Calculated properties

lanthanum nickel silicide (La₃Ni₃Si) (space group C2/m, monoclinic)
functional: r²SCAN
formation energy: -0.45 eV/atom

thorium rhodium germanide (ThRh₂Ge₂) (space group I4/mmm, tetragonal)
functional: r²SCAN
formation energy: -0.92 eV/atom

niobium vanadium boride (NbV₄B₆) (space group Cmmm, orthorhombic)
functional: r²SCAN
formation energy: -0.87 eV/atom

rubidium vanadium oxide (Rb₃V₃O₈) (space group P3̄m1, trigonal)
functional: r2SCAN+U
formation energy: -2.43 eV/atom

lanthanum niobium nitride (La₂Nb₂N₅) (space group C2/m, monoclinic)
functional: r²SCAN
formation energy: -1.44 eV/atom

nickel cobalt neptunium oxide (Ni₂CoNpO₈) (space group Cmmm, orthorhombic)
functional: r2SCAN+U
formation energy: -1.58 eV/atom

YCo4Au3O12 (space group Im-3)
functional: r2SCAN+U
formation energy: -1.20 eV/atom

silver nickel fluoride (AgNi₂F₆) (space group P1̄, triclinic)
functional: r2SCAN+U
formation energy: -1.91 eV/atom